First-principles data

the (110) MgPd5Al4 surface in P4/mmm (4.3 Å film) was studied in DFT-HSE06 (remark: doubtful), where its DOS near E_F (about ±0.2 eV) equals 0.352 states/eV per atom.
Within MACE-MPA-0 (machine-learned potential), a neutral nickel vacancy (V_Ni) in Ni2Se3 in R-3c (30-atom cell, Ni-rich) is found to have an E_f of 1.0 eV.
the (010) In4AlAs3Sb2 surface in Cm (8.7 Å film) was studied in DFT-HSE06 (remark: doubtful: it includes the strain energy of another functional's geometry), where its E_surf equals 0.5 J/m^2.
Within DFT-PBEsol, RhCo6Pt in P4/mmm is found to have a unit-cell edge length a of 3.580 Å, a length of lattice vector c of 7.177 Å, a mass density of 11.76 g/cm^3, a ⟨d_NN⟩ of 2.524 Å and an average nearest-neighbor distance around Pt (CN = 12) of 2.542 Å.
Neutral interstitial gold (Au_i) in Sr2Au3Ga6 in P31m (33-atom cell, from the pure elements) was studied in DFT-HSE06 (remark: doubtful: it includes the strain energy of another functional's geometry), where its E_f equals 0.7 eV.
Within DFT-HSE06, the (010) CsMgInAs2 surface in C2/m (8.8 Å film) is found to have a calculated minimum direct band gap of 1.179 eV.
In4GeS3 in Pmmn was studied in SevenNet-l3i5 (machine-learned potential) (remark: doubtful: it relaxed to a cell whose proportions differ from the given one's by over 8%; without LO-TO splitting), where its highest optical phonon frequency at Γ equals 240 1/cm.
Within SG4, Pb substituting for Sc in CrB-type ScSi in Cmcm (1 in 14) (remark: doubtful: it includes the strain energy of another functional's geometry) is found to have an energy of substitution of 3.4 eV.
Within HSEsol, the (11-20) Co6PdNi surface in P3m1 (5.0 Å film) (remark: doubtful: it includes the strain energy of another functional's geometry) is found to have an E_surf of 1.8 J/m^2.
Within DFT-r2SCAN, aluminum substituting for indium (Al_In) in Mg6In2N in P4/mmm (1 in 8) is found to have a unit-cell edge length a of 4.402 Å, a length of lattice vector c of 8.780 Å, a mean distance between the dopant and its 12 nearest neighbours of 3.081 Å and a lattice volume change on a per-atom basis of -0.671 %.
the (10-11) ZrGe2O6 surface in P-31m (12.4 Å film) was studied in rigid-ion Morse (force field), where its E_surf equals 2.0 J/m^2.
Within PET-OMat-S (machine-learned potential), the (100) surface of CaSnO3 in Pnma (11.4 Å film) is found to have an E_surf of 1.2 J/m^2.
Within DFT-HSE06, BaLa2S4 in I-42d is found to have a calculated widest gap in the density of states around E_F of 3.055 eV and a calculated energy gap between occupied and unoccupied states of 3.055 eV.
Within DFT (LDA), CaMg6VO8 in P4/mmm (remark: doubtful: the moment doesn't fit the electron count, so bands are partly filled on this k-mesh) is found to have a maximum site-projected spin moment of 2.911 μB.
Within r²SCAN+D4, the (010) In3Al2P5 surface in Cm (4.0 Å film) is found to have an ionization potential of 5.9 eV.
Within r²SCAN+rVV10, P substituting for O (site 4 of 4) in Cu2InGaO4 in Imm2 (1 in 16) (remark: doubtful: it includes the strain energy of another functional's geometry) is found to have an energy of substitution of 5.4 eV.